Q: What does DFT (LDA) give for Sc substituting for Ti (site 1 of 2) in HfWTi2O8 (Pm) (1 in 8) (remark: doubtful)?
A: The mean density of states in a window of roughly ±0.4 eV centred on EF is 0.158 states/eV per atom.